Simulation summary

r2SCAN+rVV10 run on originally adsorbate-free (101) facet of anatase TiO2 after an uptake of 1.7 HBr per nm², in-plane supercell area: 1.16 nm2 (remark: from a provisional projection) finished: mean ICOHP of the intact O–Ti back bonds before modification, for surface O bonded to 1 H of the added atoms = -5.92 eV, final-state average ICOHP of the unbroken back bonds to Ti of surface O atoms having 1 added H neighbors = -3.78 eV